DFT results

Si(100)-(2×1), with one H on each dimer atom, reaction Si-H* + SiH4 → Si-SiH3* + H2 (ligand exchange on a hydrogen-ended surface), 1.18 nm² cell; r2SCAN+rVV10; outward dipole moment of the cell at the transition state relative to the unreacted surface 0.00 e Å; Δμz per cell (z outward, surface after the step minus surface before, any gaseous product removed) -0.01 e Å
α-cristobalite SiO2(101) with 4.9 single silanols per nm², etch step (*O)3SiCl + Cl2(g) → (*O)2SiCl2 + *OCl (Cl2 breaking the Si-O back bond), 1.63 nm² cell; r2SCAN+rVV10; change in surface-normal dipole per cell with products adsorbed vs. the pre-reaction surface (outward positive) 0.03 e Å